crystal; symmetry; system; method; remark; result
iron cobalt germanide (FeCo6Ge); P-6m2, hexagonal; -; PBEsol+DMFT; -; "maximum long-time d-shell magnetic moment in the paramagnetic phase 1.512 μ_B; max. d-shell μ_inst 2.279 μ_B; quasi-particle mass in units of the bare band mass 2.050"
scandium manganese iron carbide (ScMnFe2C); P4/mmm, tetragonal; -; DFT (r2SCAN); -; "N(E) within ~0.2 eV of E_F 0.571 states/eV per atom; near-E_F spin polarization -13.36 %; highest spin moment of any atom 3.138 μ_B"
C6H10N4O; P-1, triclinic; -; HSE06+D3; -; "lattice constant a 7.070 angstrom; unit-cell parameter b 8.180 angstrom; lattice constant c 8.400 angstrom; ρ_calc 1.222 g/cm^3; avg. NN distance r_NN 1.116 angstrom; min. N–1NN distance 1.012 angstrom"
manganese cobalt germanide (Mn2CoGe); P4/mmm, tetragonal; (001)-plane biaxial strain: -1.5%; hybrid DFT (HSE06); doubtful: it relaxed to a cell whose proportions differ from the given one's by over 8%; theoretical electronic band gap 0.00 eV
Fe-Co-Ga compound FeCo5Ga4; P4/mmm, tetragonal; (100)-plane biaxial strain: +1.6%; mTASK; -; total magnetic moment per atom 0.63 μ_B/atom
Fe1 Ge1 Na2 S4; C2, monoclinic; FM configuration; hybrid DFT (HSE06); -; highest spin moment of any atom 3.455 μ_B
Fe-Ir-Al compound FeIr2Al4; P42/mmc, tetragonal; -; BEEF-vdW; -; cell volume per atom 14.6 Å³/atom
rhombohedral UCdO4; -; -; PBEsol+D3(BJ); -; ε(0) 22.6